Crystal & Case & Method & Remark & Result \\
\hline
freestanding (100)-oriented rutile TiO2 (P42/mnm) film 6 cation layers thick & 2×2 slab, coverage of 3 NH3 per 54 Å² on each face & LDA on r2SCAN+rVV10 geometries & not checked against measurements; sensitive to the arrangement of H & abs. face-to-face vacuum-level offset 0.01 eV \\
a free-standing (100) film of 6 cation layers cut from antipolar orthorhombic (Pbca) HfO2 & indexed on a 10.0 × 5.2 × 5.0 Å cell, with 1 H2O taken up on each face per 26 Å² cell & PBEsol on r2SCAN+rVV10 geometries & not checked against measurements; sensitive to the arrangement of H & abs. face-to-face vacuum-level offset 0.00 eV \\
T-phase (P42/nmc) ZrO2 (101) film with 5 layers of metal ions and vacuum on both sides & indexing cell 3.6 Å × 3.6 Å × 5.2 Å, O-to-NH substitution density of 4 per 45 Å² per side & PBEsol on r2SCAN+rVV10 geometries & not checked against measurements; sensitive to the arrangement of H & abs. face-to-face vacuum-level offset 0.01 eV \\
vacuum-separated Hf0.5Zr0.5O2 (211) slab containing 5 cation planes and constructed from the antipolar orthorhombic structure (space group Pbca) & orientation given in the axes of a 10.0 × 5.2 × 5.1 Å cell, Hf planes alternating with Zr planes, 8 H2O per surface, in-plane cell area 90 Å² & PBEsol on r2SCAN+rVV10 geometries & not checked against measurements; some molecules are loosely bound and turn easily; sensitive to the arrangement of H & abs. face-to-face vacuum-level offset 0.20 eV \\
a free-standing (11-20) film of 6 cation layers cut from α (corundum, R-3c) Al2O3 & indexed on a 4.8 × 4.8 × 13.0 Å cell, with 2 NH3 taken up on each face per 36 Å² cell & r2SCAN+rVV10 & not checked against measurements; sensitive to the arrangement of H & abs. face-to-face vacuum-level offset 0.00 eV; IP − IP_bare (each from the bulk valence band edge and averaged over both faces) -3.31 eV \\
free-standing α-Ga2O3(11-20) slab (corundum, R-3c) with 6 cation layers & indexed with a = 5.0 Å, b = 5.0 Å, c = 13.4 Å, coverage of 4 H2O per 39 Å² on each surface & r2SCAN+rVV10 & not checked against measurements; some molecules are loosely bound and turn easily; sensitive to the arrangement of H & abs. face-to-face vacuum-level offset 0.03 eV; IP − IP_bare (each from the bulk valence band edge and averaged over both faces) -1.04 eV \\